Calculated properties

Re_2 cluster on monolayer MoSe2, lowest total energy among the structures sampled, no cluster-surface reaction | DFT-PBEsol (remark: the same calculation in r2SCAN+rVV10 missed its lab check; rests on an intact structure that is metastable against reacting with the surface) | energy gain per atom on clustering of isolated adatoms (positive if clustering is favorable): 1.64 eV | dissociation energy for loss of one atom as an isolated adatom: 3.27 eV | excess energy per atom relative to the bulk metal: 5.21 eV | average energy per atom needed to remove all atoms of the cluster from the surface to vacuum as free atoms: 3.57 eV
a 3-atom Sn cluster on monolayer h-BN, lowest form found, unreacted with the surface | DFT-PBEsol (remark: the same calculation in r2SCAN+rVV10 missed its lab check) | energy gain per atom on clustering of isolated adatoms (positive if clustering is favorable): 1.61 eV | dissociation energy for loss of one atom as an isolated adatom: 2.81 eV
Ta_5 cluster on monolayer WS2, lowest total energy among the structures sampled, no cluster-surface reaction | rev-vdW-DF2 (remark: the same calculation in r2SCAN+rVV10 missed its lab check; the intact adatom is only metastable) | energy gain per atom on clustering of isolated adatoms (positive if clustering is favorable): 3.20 eV
a 2-atom Fe cluster on TiN(111), with a full layer of O in the places of the next N, lowest form found, unreacted with the surface | r2SCAN+rVV10 (remark: this method missed its lab check; an idealized termination) | energy gain per atom on clustering of isolated adatoms (positive if clustering is favorable): -0.20 eV | dissociation energy for loss of one atom as an isolated adatom: -0.39 eV | excess energy per atom relative to the bulk metal: 2.17 eV | average energy per atom needed to remove all atoms of the cluster from the surface to vacuum as free atoms: 2.72 eV
a 4-atom Bi cluster on bare Ge(100), with buckled dimers (p(2×2)), lowest form found, unreacted with the surface | HSE06+D3(BJ)//r2SCAN+rVV10 (remark: the same calculation in r2SCAN+rVV10 missed its lab check; may include a change of the surface itself) | energy gain per atom on clustering of isolated adatoms (positive if clustering is favorable): 0.67 eV
Au_2 cluster on the clean NiAl(110) surface, lowest total energy among the structures sampled, no cluster-surface reaction | r2SCAN+rVV10 (remark: this method missed its lab check) | energy gain per atom on clustering of isolated adatoms (positive if clustering is favorable): 0.04 eV | dissociation energy for loss of one atom as an isolated adatom: 0.08 eV | excess energy per atom relative to the bulk metal: 0.13 eV | average energy per atom needed to remove all atoms of the cluster from the surface to vacuum as free atoms: 3.69 eV
Sb_4 on hydroxylated monoclinic HfO2(-111) (2.3 terminal, 2.3 bridging OH per nm²), lowest total energy among the structures sampled, no cluster-surface reaction | HSE06+D3(BJ)//r2SCAN+rVV10 (remark: the same calculation in r2SCAN+rVV10 missed its lab check) | energy gain per atom on clustering of isolated adatoms (positive if clustering is favorable): 1.53 eV | average energy per atom needed to remove all atoms of the cluster from the surface to vacuum as free atoms: 2.59 eV | energy cost of dividing into two surface-bound clusters with 2 and 2 atoms: 1.83 eV
Mn_4 adsorbed on TMS-functionalized α-cristobalite SiO2(101) (2.4 O-TMS and 2.4 OH groups per nm²), lowest total energy among the structures sampled, no cluster-surface reaction | r2SCAN+rVV10 (remark: this method missed its lab check; an atom lies within the surface; may include a change of the surface itself; includes the cost of raising sunken adatoms to the surface; rests on an intact structure that is metastable against reacting with the surface; its magnetic state differs between methods) | energy gain per atom on clustering of isolated adatoms (positive if clustering is favorable): 0.86 eV | dissociation energy for loss of one atom as an isolated adatom: 1.61 eV
a 3-atom Au cluster on β-Si3N4(10-10) with 4.5 NH2 and 4.5 NH per nm², lowest form found, unreacted with the surface | DFT-PBEsol (remark: the same calculation in r2SCAN+rVV10 missed its lab check; may include a change of the surface itself) | energy gain per atom on clustering of isolated adatoms (positive if clustering is favorable): 1.22 eV | dissociation energy for loss of one atom as an isolated adatom: 0.82 eV | excess energy per atom relative to the bulk metal: 1.29 eV | average energy per atom needed to remove all atoms of the cluster from the surface to vacuum as free atoms: 2.44 eV
a 6-atom Sb cluster on bare TaC(100), lowest form found, unreacted with the surface | r2SCAN+rVV10 (remark: this method missed its lab check) | energy gain per atom on clustering of isolated adatoms (positive if clustering is favorable): -0.27 eV | dissociation energy for loss of one atom as an isolated adatom: -0.27 eV | average energy per atom needed to remove all atoms of the cluster from the surface to vacuum as free atoms: 3.10 eV | energy cost of dividing into two surface-bound clusters with 4 and 2 atoms: 0.61 eV | energy cost of dividing into two surface-bound clusters with 3 and 3 atoms: 0.16 eV
Nb_2 cluster on monolayer MoTe2, lowest total energy among the structures sampled, no cluster-surface reaction | r2SCAN+rVV10 (remark: this method missed its lab check; rests on an intact structure that is metastable against reacting with the surface; the flat form isn't level) | energy gain per atom on clustering of isolated adatoms (positive if clustering is favorable): 0.74 eV | dissociation energy for loss of one atom as an isolated adatom: 1.49 eV | excess energy per atom relative to the bulk metal: 3.86 eV | average energy per atom needed to remove all atoms of the cluster from the surface to vacuum as free atoms: 2.90 eV
Zn_4 cluster on the clean RuAl(110) surface, lowest total energy among the structures sampled, no cluster-surface reaction | r2SCAN+rVV10 (remark: this method missed its lab check; a larger cell may hold a lower, longer shape; the program warned about an electronic state; the slab's magnetism may be an artefact) | energy gain per atom on clustering of isolated adatoms (positive if clustering is favorable): 0.12 eV | dissociation energy for loss of one atom as an isolated adatom: -0.11 eV | excess energy per atom relative to the bulk metal: -0.42 eV | average energy per atom needed to remove all atoms of the cluster from the surface to vacuum as free atoms: 2.11 eV | energy cost of dividing into two surface-bound clusters with 2 and 2 atoms: -0.05 eV
Zn6 cluster on Ir(111), lowest total energy among the structures sampled, no cluster-surface reaction | DFT-PBEsol (remark: the same calculation in r2SCAN+rVV10 missed its lab check) | energy gain per atom on clustering of isolated adatoms (positive if clustering is favorable): 0.18 eV | dissociation energy for loss of one atom as an isolated adatom: 0.36 eV | excess energy per atom relative to the bulk metal: -0.54 eV | average energy per atom needed to remove all atoms of the cluster from the surface to vacuum as free atoms: 2.12 eV | energy cost of dividing into two surface-bound clusters with 3 and 3 atoms: 0.44 eV
Zn_2 cluster on H-terminated 4H-SiC(0001) (one H per top-layer Si atom), lowest total energy among the structures sampled, no cluster-surface reaction | HSE06+D3(BJ)//r2SCAN+rVV10 (remark: the same calculation in r2SCAN+rVV10 missed its lab check) | energy gain per atom on clustering of isolated adatoms (positive if clustering is favorable): 0.05 eV | dissociation energy for loss of one atom as an isolated adatom: 0.11 eV | average energy per atom needed to remove all atoms of the cluster from the surface to vacuum as free atoms: 0.29 eV
Bi cluster of 6 atoms on the Si(111) surface, each top Si site bearing a single CH3, lowest total energy among the structures sampled, no cluster-surface reaction | r2SCAN+rVV10 (remark: this method missed its lab check) | energy gain per atom on clustering of isolated adatoms (positive if clustering is favorable): 1.88 eV | dissociation energy for loss of one atom as an isolated adatom: 2.33 eV | average energy per atom needed to remove all atoms of the cluster from the surface to vacuum as free atoms: 2.04 eV | energy cost of dividing into two surface-bound clusters with 4 and 2 atoms: 1.42 eV | energy cost of dividing into two surface-bound clusters with 3 and 3 atoms: 2.61 eV
Co_5 cluster on the clean α-MoO3(010) surface, lowest total energy among the structures sampled, no cluster-surface reaction | r2SCAN+rVV10 (remark: this method missed its lab check; an atom lies within the surface; includes the cost of raising sunken adatoms to the surface; the flat form isn't level) | energy gain per atom on clustering of isolated adatoms (positive if clustering is favorable): -0.60 eV
a 6-atom Bi cluster on hydroxylated α-Al2O3(0001), with 15.3 bridging OH per nm², lowest form found, unreacted with the surface | DFT-PBEsol (remark: the same calculation in r2SCAN+rVV10 missed its lab check) | energy gain per atom on clustering of isolated adatoms (positive if clustering is favorable): 2.00 eV | dissociation energy for loss of one atom as an isolated adatom: 2.54 eV | average energy per atom needed to remove all atoms of the cluster from the surface to vacuum as free atoms: 2.45 eV | energy cost of dividing into two surface-bound clusters with 4 and 2 atoms: 1.23 eV | energy cost of dividing into two surface-bound clusters with 3 and 3 atoms: 2.22 eV
Sb6 adsorbed on single-layer 1T-PtSe2, lowest total energy among the structures sampled, no cluster-surface reaction | HSE06+D3(BJ)//r2SCAN+rVV10 (remark: the same calculation in r2SCAN+rVV10 missed its lab check; the intact adatom is only metastable) | energy gain per atom on clustering of isolated adatoms (positive if clustering is favorable): 1.79 eV
Zn ad-cluster of 5 atoms on a freestanding MoS2 sheet one layer thick, lacking one in 16 of its top S atoms, lowest total energy among the structures sampled, no cluster-surface reaction | DFT-PBEsol (remark: the same calculation in r2SCAN+rVV10 missed its lab check; each separated part has a vacancy of its own) | energy gain per atom on clustering of isolated adatoms (positive if clustering is favorable): -0.07 eV | dissociation energy for loss of one atom as an isolated adatom: 0.18 eV | energy cost of dividing into two surface-bound clusters with 3 and 2 atoms: -0.15 eV
Mg_4 adsorbed on pristine CoSi2(111) with an outermost Si-Co-Si trilayer, lowest total energy among the structures sampled, no cluster-surface reaction | RPBE (remark: the same calculation in r2SCAN+rVV10 missed its lab check) | energy gain per atom on clustering of isolated adatoms (positive if clustering is favorable): -0.46 eV | dissociation energy for loss of one atom as an isolated adatom: -0.87 eV | excess energy per atom relative to the bulk metal: -0.52 eV | average energy per atom needed to remove all atoms of the cluster from the surface to vacuum as free atoms: 1.85 eV | energy cost of dividing into two surface-bound clusters with 2 and 2 atoms: -1.10 eV
Pt3 cluster on Rh(111), lowest total energy among the structures sampled, no cluster-surface reaction | RPBE (remark: the same calculation in r2SCAN+rVV10 missed its lab check) | energy gain per atom on clustering of isolated adatoms (positive if clustering is favorable): 0.34 eV | dissociation energy for loss of one atom as an isolated adatom: 0.74 eV | excess energy per atom relative to the bulk metal: 0.43 eV | average energy per atom needed to remove all atoms of the cluster from the surface to vacuum as free atoms: 4.39 eV
Bi_4 cluster on the clean MgO(100) surface, lowest total energy among the structures sampled, no cluster-surface reaction | HSE06+D3(BJ)//r2SCAN+rVV10 (remark: the same calculation in r2SCAN+rVV10 missed its lab check) | energy gain per atom on clustering of isolated adatoms (positive if clustering is favorable): 1.73 eV | average energy per atom needed to remove all atoms of the cluster from the surface to vacuum as free atoms: 2.42 eV | energy cost of dividing into two surface-bound clusters with 2 and 2 atoms: 2.82 eV
Sn4 cluster adsorbed on the bare WC(0001) surface with W termination, lowest total energy among the structures sampled, no cluster-surface reaction | DFT-PBEsol (remark: the same calculation in r2SCAN+rVV10 missed its lab check; a larger cell may hold a lower, longer shape) | energy gain per atom on clustering of isolated adatoms (positive if clustering is favorable): 0.47 eV | dissociation energy for loss of one atom as an isolated adatom: 0.44 eV | energy cost of dividing into two surface-bound clusters with 2 and 2 atoms: 0.69 eV
Fe_4 cluster on the clean ZrN(100) surface, lowest total energy among the structures sampled, no cluster-surface reaction | RPBE (remark: the same calculation in r2SCAN+rVV10 missed its lab check; its magnetic state differs between methods) | energy gain per atom on clustering of isolated adatoms (positive if clustering is favorable): 0.60 eV | dissociation energy for loss of one atom as an isolated adatom: 1.17 eV | excess energy per atom relative to the bulk metal: 1.32 eV | average energy per atom needed to remove all atoms of the cluster from the surface to vacuum as free atoms: 2.95 eV | energy cost of dividing into two surface-bound clusters with 2 and 2 atoms: 1.06 eV
Zn4 cluster on Ag(111), lowest total energy among the structures sampled, no cluster-surface reaction | DFT-PBEsol (remark: the same calculation in r2SCAN+rVV10 missed its lab check) | energy gain per atom on clustering of isolated adatoms (positive if clustering is favorable): 0.14 eV | dissociation energy for loss of one atom as an isolated adatom: 0.14 eV | excess energy per atom relative to the bulk metal: 0.33 eV | average energy per atom needed to remove all atoms of the cluster from the surface to vacuum as free atoms: 1.25 eV | energy cost of dividing into two surface-bound clusters with 2 and 2 atoms: 0.49 eV
a 3-atom Rh cluster on W(110), with half a layer of O in threefold hollows (2×1), lowest form found, including any reaction with the surface | r2SCAN+rVV10 (remark: this method missed its lab check; it reacts with the surface, and a lower structure may well be missing) | energy gain per atom on clustering of isolated adatoms (positive if clustering is favorable): 0.25 eV
Nb_5 cluster on the clean GaN(10-10) surface, lowest total energy among the structures sampled, no cluster-surface reaction | r2SCAN+rVV10 (remark: this method missed its lab check; the intact adatom is only metastable; a larger cell may hold a lower, longer shape) | energy gain per atom on clustering of isolated adatoms (positive if clustering is favorable): 0.55 eV | dissociation energy for loss of one atom as an isolated adatom: 0.79 eV
a 4-atom Mg cluster on bare β-Mo2N(001), lowest form found, unreacted with the surface | RPBE (remark: the same calculation in r2SCAN+rVV10 missed its lab check; a larger cell may hold a lower, longer shape) | energy gain per atom on clustering of isolated adatoms (positive if clustering is favorable): 0.35 eV | dissociation energy for loss of one atom as an isolated adatom: 0.62 eV | excess energy per atom relative to the bulk metal: -0.17 eV | average energy per atom needed to remove all atoms of the cluster from the surface to vacuum as free atoms: 1.50 eV | energy cost of dividing into two surface-bound clusters with 2 and 2 atoms: 0.76 eV
a 5-atom Zn cluster on bare cubic TaN(100), distorted, lowest form found, unreacted with the surface | DFT-PBEsol (remark: the same calculation in r2SCAN+rVV10 missed its lab check; a larger cell may hold a lower, longer shape; a soft, vacancy-free slab, unlike the real crystal) | energy gain per atom on clustering of isolated adatoms (positive if clustering is favorable): 0.45 eV | dissociation energy for loss of one atom as an isolated adatom: 0.77 eV | excess energy per atom relative to the bulk metal: 0.44 eV | average energy per atom needed to remove all atoms of the cluster from the surface to vacuum as free atoms: 1.14 eV | energy cost of dividing into two surface-bound clusters with 3 and 2 atoms: 0.82 eV
Fe_3 adsorbed on pristine rutile TiO2(110), lowest total energy among the structures sampled, no cluster-surface reaction | r2SCAN+rVV10 (remark: this method missed its lab check; depends on the slab's thickness) | energy gain per atom on clustering of isolated adatoms (positive if clustering is favorable): 0.39 eV | dissociation energy for loss of one atom as an isolated adatom: 0.58 eV | excess energy per atom relative to the bulk metal: 1.67 eV | average energy per atom needed to remove all atoms of the cluster from the surface to vacuum as free atoms: 3.22 eV
a 6-atom Zn cluster on Mo(110), with half a layer of O in threefold hollows (2×1), lowest form found, unreacted with the surface | r2SCAN+rVV10 (remark: this method missed its lab check; a larger cell may hold a lower, longer shape; the flat form isn't level) | energy gain per atom on clustering of isolated adatoms (positive if clustering is favorable): 0.28 eV | dissociation energy for loss of one atom as an isolated adatom: 0.37 eV | excess energy per atom relative to the bulk metal: 0.32 eV | average energy per atom needed to remove all atoms of the cluster from the surface to vacuum as free atoms: 1.37 eV | energy cost of dividing into two surface-bound clusters with 3 and 3 atoms: 0.04 eV
Zn4 adsorbed on single-layer 1T-HfS2, lowest total energy among the structures sampled, no cluster-surface reaction | DFT-PBEsol (remark: the same calculation in r2SCAN+rVV10 missed its lab check) | energy gain per atom on clustering of isolated adatoms (positive if clustering is favorable): 0.56 eV | dissociation energy for loss of one atom as an isolated adatom: 0.55 eV | excess energy per atom relative to the bulk metal: 0.78 eV | average energy per atom needed to remove all atoms of the cluster from the surface to vacuum as free atoms: 0.80 eV | energy cost of dividing into two surface-bound clusters with 2 and 2 atoms: 1.20 eV